Q: What does r2SCAN meta-GGA give for YTiSbO6 [No. 149]?
A: The energy separation between the two highest valence bands is 0.00 eV.

Task: estimate the r²SCAN+rVV10 result for Hg2(H4TeO6)(H6TeO6)·2H2O [No. 2].
Answer: energy separation between the two highest valence bands 0.36 eV